Computed values

With DFT-HSE06, we obtain for Mn₂HfTeO₈ [Cmmm, no. 65] a computed band gap E_g of 0.0 eV.
Calculations on Pt₇Ni [I4/mmm, no. 139] with PBEsol+DMFT (remark: not the ground state) yield a computed band gap E_g of 0.0 eV.
With rSCAN, we obtain for In₅GaP₆ [P3m1, no. 156] a computed band gap E_g of 0.8 eV.
Calculations on Al₃Ga₃P₂As₄ [P3m1, no. 156] with DFT-HSE06 yield a computed band gap E_g of 1.8 eV.
With HSE12, we obtain for NiIr₂Cu₂₁ [P2/m, no. 10] a computed band gap E_g of 0.0 eV.
Calculations on SrCdSCl₂ [P2/m, no. 10] with SOGGA11-X yield a computed band gap E_g of 4.6 eV.
With DFT-PBEsol, we obtain for CsTlLi2Br4 [I-42m] a computed band gap E_g of 3.5 eV.
Calculations on YScC₃N₆ [Cm, no. 8] with DFT-HSE06 yield a computed band gap E_g of 3.2 eV.
Calculations on Ti2ZrMoS8 [P2/m] (on the lattice of Ti2ZrMoSe8) with DFT (LDA) yield a computed band gap E_g of 0.0 eV.
With DFT-PBEsol, we obtain for CaMgPd₂Si₂ [P3̄m1, no. 164] (+1% uniaxial strain along [11-20]) a computed band gap E_g of 0.0 eV.
With DFT-HSE06, we obtain for TiRhP [Pnma] a computed band gap E_g of 0.0 eV.
Calculations on Ag5Sn3 [C2/m] with DFT-HSE06 yield a computed band gap E_g of 0.0 eV.
Calculations on Pd₃Pt₂Fe₃ [R3̄m, no. 166] (on the lattice of Co3Pt2Fe3) with DFT-HSE06 yield a computed band gap E_g of 0.0 eV.
With DFT-r2SCAN, we obtain for Ga₃BiTe₂ [I4/mmm, no. 139] a computed band gap E_g of 0.0 eV.
With DD-r2SCANH, we obtain for AgInSe2 [P42/m] (+1% uniaxial strain along [100]) a computed band gap E_g of 4.0 eV. Measurements on unstrained AgInSe2 (chalcopyrite, I-42d) find a band gap of 1.24 eV (direct).
Calculations on Na₂ScTiO₄ [P2/m, no. 10] (+1.6% biaxial strain in the (001) plane) with DFT-r2SCAN (remark: doubtful) yield a computed band gap E_g of 0.0 eV.
Calculations on C₆H₁₄N₄O₄S₂ [P1̄, no. 2] (at 0.5 GPa) with r2SCAN+D4 yield a computed band gap E_g of 2.7 eV.
With DFT-r2SCAN, we obtain for UCoAs₂ [P4/nmm, no. 129] a computed band gap E_g of 0.0 eV.
With DFT-HSE06, we obtain for Cs₂Cu₂SnTe₄ [C222, no. 21] a computed band gap E_g of 0.9 eV.
With HLE16, we obtain for C2H8CdN2O4Te2 [P21/c] (at 8 GPa) a computed band gap E_g of 2.4 eV.
With HSE06+D3, we obtain for CS2 [Cmce] a computed band gap E_g of 4.3 eV.
With DFT-r2SCAN, we obtain for Mg2CdZnS4 [Cm] (R3m order) a computed band gap E_g of 2.5 eV.
Calculations on scheelite-type barium tungstate [I4₁/a, no. 88] (+2.25% shear strain between [001] and [110]) with DFT-HSE06 yield a computed band gap E_g of 6.3 eV.
Calculations on C₇H₆N₂ [P2₁, no. 4] (at 2 GPa) with sX-LDA yield a computed band gap E_g of 3.7 eV.
With r2SCAN+rVV10, we obtain for PbMgSn₂S₄ [Cmmm, no. 65] a computed band gap E_g of 0.0 eV.
With DFT-r2SCAN, we obtain for Mo2CuCo5 [Amm2] a computed band gap E_g of 0.0 eV.
With DFT-HSE06, we obtain for C10H14O4Pd [P-1] a computed band gap E_g of 3.7 eV.
With HSE06+D3, we obtain for C₂H₆O₆ [P2₁/c, no. 14] (at 6 GPa) a computed band gap E_g of 5.4 eV.
Calculations on ilmenite-type lithium niobate (+0.75% uniaxial strain along [1-100]) with DFT-PBEsol yield a computed band gap E_g of 3.9 eV. Measurements on unstrained LiNbO3 (R3c) find an optical gap of 3.7 eV (298 K).
With DFT-HSE06, we obtain for AgAlTiS4 [C2] a computed band gap E_g of 2.1 eV.
Calculations on Mg2ZrTiO6 [R3] (+3% biaxial strain in the (11-20) plane) with DFT-HSE06 yield a computed band gap E_g of 5.2 eV.
Calculations on Al5Ga3N4As4 [Cm] with r2SCAN+D4 yield a computed band gap E_g of 0.0 eV.